First-principles data

TPSS predicts that SnCu [R-3m, no. 166] has an enthalpy of formation of 0.12 eV per atom.
AM05 gives Cu2ZnSnSeTe3 [Cm] (remark: doubtful: it includes the strain energy of another functional's geometry) an enthalpy of formation of -0.22 eV per atom.
AM05 predicts that BaTl2S2Se2 [Cccm, no. 66] (remark: doubtful: it includes the strain energy of another functional's geometry) has an enthalpy of formation of -0.72 eV per atom.
r²SCAN gives CGeSi6 [Cm, no. 8] an enthalpy of formation of 0.15 eV per atom.
r²SCAN gives Al3GaN4 [Amm2, no. 38] an enthalpy of formation of -1.35 eV per atom.
LDA gives YTiPO [P4/nmm] (remark: doubtful: it includes the strain energy of another functional's geometry) an enthalpy of formation of -2.31 eV per atom.
PET-MAD-S 1.6+D3(BJ) (machine-learned potential) predicts that In3GaP4 [Pm, no. 6] has an enthalpy of formation of -0.37 eV per atom.
SevenNet-0 (machine-learned potential) predicts that NdSF [Cmme, no. 67] has an enthalpy of formation of -3.00 eV per atom.
LDA predicts that TiMoSi2 [Pmn21, no. 31] (remark: doubtful: it includes the strain energy of another functional's geometry) has an enthalpy of formation of -0.58 eV per atom.
HSE06 gives SrNi2Cu3 [P6/mmm, no. 191] (remark: doubtful: it includes the strain energy of another functional's geometry) an enthalpy of formation of 0.01 eV per atom.
PET-OMat-S (machine-learned potential) gives GaGe2Sb [I-42d, no. 122] an enthalpy of formation of 0.02 eV per atom.
HSE06 gives Ni2AuIn [P4/mmm, no. 123] an enthalpy of formation of -0.12 eV per atom.
MS-PBEl predicts that Nb6RhAu [Pm-3, no. 200] has an enthalpy of formation of -0.26 eV per atom.
MACE-MPA-0+D3(BJ) (machine-learned potential) predicts that MgCd2O3 [Cc, no. 9] has an enthalpy of formation of -1.71 eV per atom.
AM05 gives Cd2Hg4Se5S [Cm, no. 8] an enthalpy of formation of -0.41 eV per atom.
LAK gives SrZn2InSi [I4mm, no. 107] (remark: doubtful: it includes the strain energy of another functional's geometry) an enthalpy of formation of -0.26 eV per atom.
PET-OMat-S (machine-learned potential) predicts that Ti3MoCu2 [P-3m1, no. 164] has an enthalpy of formation of -0.10 eV per atom.
LDA gives CsRb2RhF6 [R-3] an enthalpy of formation of -2.53 eV per atom.
r²SCAN gives Ga2AlPSb2 [I-4m2, no. 119] an enthalpy of formation of -0.27 eV per atom.
SCAN+rVV10 gives YPtSn [P63mc, no. 186] an enthalpy of formation of -1.28 eV per atom.
GGA-PBEsol predicts that Ti3NbC3N [Amm2, no. 38] has an enthalpy of formation of -1.12 eV per atom.
LDA gives HfZr2AlC4 [Pmmm, no. 47] (remark: doubtful: it includes the strain energy of another functional's geometry) an enthalpy of formation of -0.46 eV per atom.
GGA-PBEsol gives Ti2Al3 [C2/m] an enthalpy of formation of -0.32 eV per atom.
AM05 gives ZrNbCN [Pmma, no. 51] (remark: doubtful: it includes the strain energy of another functional's geometry) an enthalpy of formation of -1.12 eV per atom.